1. Tl2BaSn2S4 (C2/m): r²SCAN+rVV10 band centre from the valence band top (filled shells, Sn 5s) -6.85 eV, electrons per atom (filled shells, Sn 5p) 2.0, electrons per atom (filled shells, S 3p) 4.8, band centre from the valence band top (filled shells, S 3p) -2.95 eV
2. ZrS2IBr (P-1): r²SCAN+rVV10 band centre from the valence band top (filled shells, Br 4p) -2.66 eV
3. Tl2CuGeBr5 (Cmc21): r²SCAN+rVV10 band centre from the valence band top (filled shells, Ge 4s) -7.41 eV, electrons per atom (filled shells, Ge 4p) 1.6, electrons per atom (filled shells, Br 4p) 5.3, band centre from the valence band top (filled shells, Br 4p) -3.49 eV
4. LaCuSnSeS2 (Cmcm): DFT-r2SCAN band centre from the valence band top (filled shells, Sn 5s) -5.71 eV, electrons per atom (filled shells, Sn 5p) 1.5, electrons per atom (filled shells, Se 4p) 4.7, band centre from the valence band top (filled shells, Se 4p) -2.62 eV, electrons per atom (filled shells, S 3p) 4.7, band centre from the valence band top (filled shells, S 3p) -2.84 eV
5. FrCeAgS3 (francium cerium silver sulfide) (Cmcm): r²SCAN+rVV10 band centre from the valence band top (filled shells, S 3p) -1.86 eV
6. Rb5GeP3 (Pnma): r²SCAN+rVV10 band centre from the valence band top (filled shells, P 3p) -1.29 eV
7. PaIBr (C2/m): r²SCAN+rVV10 band centre from the valence band top (filled shells, Br 4p) -4.75 eV
8. ThH2Se (Pmmn): DFT-r2SCAN band centre from the valence band top (filled shells, Se 4p) -2.13 eV
9. CsTlHg2Se4 (cesium thallium mercury selenide) (I222): r²SCAN+rVV10 band centre from the valence band top (filled shells, Hg 5d) -6.36 eV, electrons per atom (filled shells, Se 4p) 4.7, band centre from the valence band top (filled shells, Se 4p) -1.36 eV
10. FrCuUSe3 (francium copper uranium selenide) (Cmcm): r²SCAN+rVV10 band centre from the valence band top (filled shells, Se 4p) -2.84 eV
11. Mn2SnS6 (manganese tin sulfide) (C2/m): r²SCAN+rVV10 band centre from the valence band top (filled shells, S 3p) -2.92 eV
12. K6PbI8 (potassium lead iodide) (Fm-3m): r²SCAN+rVV10 band centre from the valence band top (filled shells, I 5p) -0.98 eV